DFT results

[HSE06 on r2SCAN geometries (VASP)] SiC [P6_3mc, no. 186], one Al atom replacing one C atom at the (0001)-plane stacking fault SF(4,1), 4H structure, Zhdanov symbol written toward the silicon face, -1 charge state, energy zero at its cubic site in the bulk on the lower-energy side of the polar stacking fault (remark: not checked against measurements; uncertain by about 0.005 eV from the potential step across the fault): relative energy of the site in a cubic-stacked layer 0.3 Å from the fault centre towards the anion-terminated face = -0.057 eV, site energy ΔE in a cubic stacking environment, 2.2 Å from the centre of the planar defect towards the cation-terminated face = -0.142 eV